Computed values

Q: What does DFT-r2SCAN give for MgRhSi (Pnma)?
A: The bulk elastic modulus is 138 GPa.